With optB88-vdW//rev-vdW-DF2, we obtain for C adatom on Ru(0001) precovered with 3.9 CO per nm² (1.02 nm² of surface per periodic cell) (remark: the same calculation in rev-vdW-DF2 missed its lab check on clean surfaces) a formation energy (against CH4(g) and H2(g)) of 1.30 eV and a change in adsorption energy from the clean surface (positive if weaker) of 0.14 eV. Calculations on an In atom (bonded to 5 O; to 6 O without the defect; 2.95 Å from the defect) at interstitial H (charge +1; as a hydroxyl; nearest metals Ga at 2.5 Å, In at 2.7 Å, In at 3.0 Å, In at 3.3 Å and Zn at 3.5 Å) in amorphous InGaZnO_x (In/Ga/Zn molar ratio 2/1/1) with HSE06 on r2SCAN geometries (remark: such values missed their lab check, which had only other elements; a learned potential made the glass) yield a quadrupole coupling C_Q of ¹¹⁵In of 315 MHz. With RPBE//rev-vdW-DF2, we obtain for the reaction Mo(C2H4)F4* → MoF4* + C2H4* on Mo(110) (remark: the saddle has no imaginary mode on a rigid slab) an activation barrier from the adsorbed reactant of 0.88 eV. With RPBE + defect scattering theory, we obtain for a Cl-on-Si substitution in RhSi (space group P213) (remark: not checked against measurements; only the initial slope, as a whole at.% may add far less) a residual resistivity in the dilute limit of 189 μΩ cm per at.%. Calculations on the reaction OH* + OctPO3H2 → C8H18O3P* + H2O (OctPO3H2 = octylphosphonic acid) on OH-terminated amorphous Al2O3 (7.2 OH nm⁻²) (cell footprint 2.22 nm²) with r2SCAN+rVV10 (remark: not checked against measurements; one patch of a glass that a learned potential made; the path is probably at a poor site; the slab has a lower form) yield a reaction energy (from the separated reactants to the separated products, with the surface annealed) of -1.42 eV. Calculations on aqueous [VO(H2O)5]²⁺ (octahedral, doublet) with B3LYP-D4/C-PCM with 12 explicit outer waters (remark: a structure keeps a stray imaginary mode) yield a mean bond length from V to oxo of 1.585 Å, a mean bond length from V to water of 2.094 Å, a mean number of hydrogen bonds donated to the outer waters of 9.7 and a mean number of hydrogen bonds accepted from the outer waters of 1. With r2SCAN+rVV10, we obtain for SF6(ads) on bare cubic-phase TaN(100), distorted (coverage 0.65 per nm², reacted: split into SF2 (on Ta) and 4 × F (on Ta), 4 S-F bonds opened) (remark: the thin slab distorts; the surface is metastable, as it has a lower form) a shortest bond from adsorbate S to surface Ta of 2.57 Å and a shortest bond from adsorbate F to surface Ta of 1.90 Å. With r2SCAN+rVV10, we obtain for h-BN-like bulk Al0.67Sc0.33N (layers kept flat) with 12.5% of the cations replaced by Mg and 4.17% of the N atoms removed for charge compensation (fully relaxed Al26Sc16Mg6N46 supercell, one special quasi-random structure) a volume per cation site of 22.50 Å³ and a c/a ratio of 1.235. With scalar-relativistic r2SCAN, we obtain for a pair of neutral V and Zn atoms in vacuum (pair potential normalized to the Coulomb repulsion of the bare nuclei, lowest electronic state obtained) (remark: not checked against measurements; r2SCAN's free V atom has a configuration that isn't the lowest in CCSD(T)) a screening function (1.5 Å apart) of 0.00156, a screening function (1.6 Å apart) of 0.00111, a screening function (1.8 Å apart) of 0.000538, a screening function (2 Å apart) of 0.000189, a screening function (2.2 Å apart) of -7.66e-06 and a screening function (2.4 Å apart) of -0.000104. Calculations on the reaction Cl* + H* → HCl(g) (recombinative desorption) at the two atoms of one dimer (Si-Cl and Si-H) on otherwise H-covered Si(001)-2×1, with one As atom in the nearest like top site that isn't bonded to the site (no H on As, 2.36 nm² cell) with r2SCAN+rVV10 (remark: this method missed its lab check on barriers; the saddle may be that of another motion) yield an activation barrier of 2.81 eV, a reverse barrier (from the adsorbed products) of 0.07 eV and an overall barrier (largest rise from any state to a later one, desorption included) of 3.05 eV. Calculations on the reaction C3H9OSi* + H* → C3H10OSi at a full inhibitor layer of (dimethylamino)trimethylsilane (bound by SiMe3(NMe2) + H* → SiC3H9* + C2H7N; 2.5 per nm²) on amorphous HfO2 with 6.7 OH per nm² (1.19 nm² cell) with transition-state theory on r2SCAN+rVV10 (remark: this method missed its lab check on layers' densities and losses; one patch of a glass that a learned potential made) yield a log10 of the net rate per site in s⁻¹, ignoring competing reactions (150 °C) of -7.8, a log10 of the net rate per site in s⁻¹, ignoring competing reactions (250 °C) of -2.8, a log10 of the net rate per site in s⁻¹, ignoring competing reactions (350 °C) of 0.5 and a log10 of the net rate per site in s⁻¹, ignoring competing reactions (450 °C) of 2.9. With r2SCAN with semicore states, we obtain for a Ga atom (bonded to 4 O at 1.81 to 1.89 Å) in amorphous InGaZnO4 of low density (5.53 g/cm³) (defect-free, quenched sample 5) (remark: such values missed their lab check; a learned potential made the glass) a quadrupole coupling C_Q of ⁷¹Ga of -17.3 MHz. Calculations on the gas-phase dissociative electron attachment e⁻ + Sc(OMe)2 → Sc(OMe) + OCH3⁻ with r2SCAN-D4//ωB97X-D3(BJ) (remark: not checked against measurements) yield a thermochemical threshold energy at 0 K of 3.24 eV. With PBE0-D3(BJ)//ωB97X-D3(BJ), we obtain for e + YH2 → H + YH+ + 2e (dissociative ionization, gas phase) (remark: not checked against measurements) a thermochemical threshold energy at 0 K of 8.89 eV. With r2SCAN+rVV10, we obtain for the reaction [C5H7O2]* + Ru(C6H6)(chd) → [C5H7O2]Ru(C6H6)* + chd (Ru(C6H6)(chd) = (benzene)(1,3-cyclohexadiene)ruthenium) at a full inhibitor layer of acetylacetone (enol) (bound by Hacac + NH2* → C5H7O2* + NH3; 3.4 per nm²), less one molecule per cell, on NH2/NH-terminated amorphous Si3N4 (4.3 NH2/nm², 4.3 NH/nm²) (cell footprint 1.16 nm²) (remark: not checked against measurements; from a constrained structure, not a true saddle; its edge-sharing tetrahedra may be unusually reactive; one patch of a glass that a learned potential made; the slab has a lower form; the true top may be higher) a transition-state energy (relative to the separated reactants) of 2.02 eV and an activation barrier (from the adsorbed state) of 2.71 eV. With hybrid DFT (HSE06), we obtain for a Fe interstitial in GaN (charge +1, spin 3/2, about C3v symmetry, nucleus: N with 4 Ga at 1.95 to 2.00 Å, 2.47 Å from the atom with the most spin, mean of 3 alike) a principal ¹⁴N hyperfine value (smallest in size) of 4.45 MHz, a principal ¹⁴N hyperfine value (middle in size) of 4.71 MHz, a principal ¹⁴N hyperfine value (largest in size) of 6.89 MHz and a core-polarization part of the isotropic ¹⁴N hyperfine coupling of -0.32 MHz.